{"compound": "Ac2NiAlO6", "space_group": "I4/mmm", "system": "double counting: following, kelvin: 600", "method": "PBEsol+DMFT at 600 K", "relative spectral weight of the magnetic ions at the poorer edge of that gap [%]": 0.0}